According to PBEsol, A15 Mo3Ir(210) surface has a work function of 4.58 eV.

At the PBEsol level, the (111) surface of Mg3RhSn in Cmcm shows a surface energy of 1.06 J/m².